First-principles data

Ta$_{4}$V$_{2}$Si$_{5}$ (C2/c, no. 15), germanium dopant on a silicon site (next to 3 Si, 5 Ta and 2 V), sublattice concentration 1/20 / r2SCAN / cell length a 9.272 Å / b 16.38 Å / lattice parameter c 4.963 Å / ⟨d⟩ from the doped site to its 10 NNs 2.672 Å / relative change in volume per atom 0.339 %
Ti$_{3}$MoRuCo (P4mm, no. 99) / r2SCAN / cell length a 3.062 Å / lattice parameter c 9.190 Å
Sc$_{4}$IrCu$_{2}$Al (R$\bar{3}$m, no. 166), palladium dopant on a copper site, sublattice concentration 1/8 / r2SCAN / cell length a 4.625 Å / lattice parameter c 22.82 Å / ⟨d⟩ from the doped site to its 14 NNs 3.044 Å / relative change in volume per atom 0.340 %
Mg$_{3}$Zr$_{4}$ (I4/mmm, no. 139) / r2SCAN / cell length a 3.079 Å / lattice parameter c 34.13 Å / theoretical density 4.493 g/cm³ / mean nearest-neighbour (NN) spacing 3.079 Å / minimum interatomic distance 3.079 Å
lakargiite (CaZrO$_{3}$), molybdenum dopant on a calcium site, sublattice concentration 1/8 / HSE06 / cell length a 5.758 Å / b 8.022 Å / lattice parameter c 5.560 Å / relative change in volume per atom -0.045 %
defect chalcopyrite MnGa$_{2}$Se$_{4}$, chromium dopant on a manganese site, sublattice concentration 1/5 / r2SCAN / cell length a 5.751 Å / lattice parameter c 10.69 Å / ⟨d⟩ from the doped site to its 4 NNs 2.519 Å / relative change in volume per atom 0.251 %
β-InSe (P63/mmc), Ga substituting for In, 1 in 16 / r²SCAN+D3(BJ) / cell length a 4.003 Å / lattice parameter c 17.00 Å / ⟨d⟩ from the doped site to its 4 NNs 2.524 Å / relative change in volume per atom -1.097 %
Mg$_{2}$Ni$_{3}$In$_{3}$ (P6$_{3}$/mcm, no. 193), germanium dopant on an indium site, sublattice concentration 1/12 / r2SCAN / cell length a 7.475 Å / lattice parameter c 5.480 Å / ⟨d⟩ from the doped site to its 15 NNs 3.021 Å / relative change in volume per atom -0.571 %
Hf$_{10}$Ga$_{6}$C (P$\bar{3}$1m, no. 162) / r2SCAN / cell length a 7.968 Å / lattice parameter c 5.684 Å / theoretical density 11.77 g/cm³ / mean nearest-neighbour (NN) spacing 2.589 Å / minimum interatomic distance 2.309 Å
Sr$_{3}$Lu$_{4}$O$_{9}$ (R3, no. 146), erbium dopant on a lutetium site (site 1 of 4), sublattice concentration 1/8 / PBEsol / cell length a 5.834 Å / lattice parameter c 24.67 Å / ⟨d⟩ from the doped site to its 6 NNs 2.258 Å / relative change in volume per atom 0.412 %
A15 Mo$_{3}$Ge, sodium dopant on a molybdenum site, sublattice concentration 1/24 / r2SCAN / cell length a 4.943 Å / ⟨d⟩ from the doped site to its 14 NNs 2.883 Å / relative change in volume per atom 0.503 %
BaRuO3 (P63mc), F substituting for O, 16.7% F / r2SCAN / cell length a 5.778 Å / lattice parameter c 5.050 Å / ⟨d⟩ from the doped site to its 2 NNs 2.182 Å / relative change in volume per atom -0.351 %